Compound, Space group, Method, Result
KMg2FeAlSi3O12, P1, r2SCAN, r2SCAN BTE mean free path Λ50 at 50% thermal conductivity accumulation at room temperature 11.9 nm; relative weight of four-phonon processes in the scattering of heat-conducting phonons at room temperature (r2SCAN Boltzmann transport) 11.2 %; r2SCAN lattice thermal conductivity for 50 nm grains normalized to the bulk value at room temperature 74.1 %
rhombohedral SnS2, "R-3m, #166", r²SCAN+rVV10, "r2SCAN BTE mean free path Λ50 at 50% thermal conductivity accumulation at room temperature 46.7 nm; isotopically pure average lattice thermal conductivity at room temperature (r2SCAN, BTE) 10.44 W/(m K); relative weight of four-phonon processes in the scattering of heat-conducting phonons at room temperature (r2SCAN Boltzmann transport) 4.2 %; κL enhancement of the isotopically pure crystal over natural abundance at room temperature in r2SCAN with van der Waals interactions 2.2 %"
Y7In3N2, Cmmm, r2SCAN, r2SCAN BTE mean free path Λ50 at 50% thermal conductivity accumulation at room temperature 20.3 nm; relative weight of four-phonon processes in the scattering of heat-conducting phonons at room temperature (r2SCAN Boltzmann transport) 10.1 %
cubic Y3Au3Sb4, "I-43d, #220", r2SCAN, r2SCAN BTE mean free path Λ50 at 50% thermal conductivity accumulation at room temperature 32.8 nm; relative weight of four-phonon processes in the scattering of heat-conducting phonons at room temperature (r2SCAN Boltzmann transport) 5.1 %
monoclinic Gd2MoO6, "C2/c, #15", r2SCAN, r2SCAN BTE mean free path Λ50 at 50% thermal conductivity accumulation at room temperature 26.4 nm; relative weight of four-phonon processes in the scattering of heat-conducting phonons at room temperature (r2SCAN Boltzmann transport) 4.7 %
orthorhombic CsAgNpS3, "Cmcm, #63", r²SCAN+rVV10, r2SCAN BTE mean free path Λ50 at 50% thermal conductivity accumulation at room temperature 20.8 nm; relative weight of four-phonon processes in the scattering of heat-conducting phonons at room temperature (r2SCAN Boltzmann transport) 13.0 %
monoclinic Cd2Sn2Sb3As, "C2, #5", r²SCAN+rVV10, r2SCAN BTE mean free path Λ50 at 50% thermal conductivity accumulation at room temperature 153.7 nm; relative weight of four-phonon processes in the scattering of heat-conducting phonons at room temperature (r2SCAN Boltzmann transport) 18.3 %
rhombohedral HgIn4As4Se, "R3m, #160", r²SCAN+rVV10, r2SCAN BTE mean free path Λ50 at 50% thermal conductivity accumulation at room temperature 24.1 nm; relative weight of four-phonon processes in the scattering of heat-conducting phonons at room temperature (r2SCAN Boltzmann transport) 29.4 %
Ag4Mo5O17, P-1, r2SCAN, r2SCAN BTE mean free path Λ50 at 50% thermal conductivity accumulation at room temperature 1.0 nm; relative weight of four-phonon processes in the scattering of heat-conducting phonons at room temperature (r2SCAN Boltzmann transport) 20.3 %
monoclinic Cu2ZnSnTe3Se, "Cm, #8", r²SCAN+rVV10, "r2SCAN BTE mean free path Λ50 at 50% thermal conductivity accumulation at room temperature 136.3 nm; Γ_4ph/Γ_total of heat-carrying phonons (r2SCAN+vdW, 300 K) 15 %"
orthorhombic BaAl4O7, "Pnma, #62", r2SCAN, r2SCAN BTE mean free path Λ50 at 50% thermal conductivity accumulation at room temperature 2.3 nm; relative weight of four-phonon processes in the scattering of heat-conducting phonons at room temperature (r2SCAN Boltzmann transport) 10.9 %
cubic NiInCr4Se8, "F-43m, #216", r2SCAN, r2SCAN BTE mean free path Λ50 at 50% thermal conductivity accumulation at room temperature 94.9 nm; relative weight of four-phonon processes in the scattering of heat-conducting phonons at room temperature (r2SCAN Boltzmann transport) 7.6 %; relative increase in r²SCAN κ_lat at room temperature on removing phonon-isotope scattering 2.2 %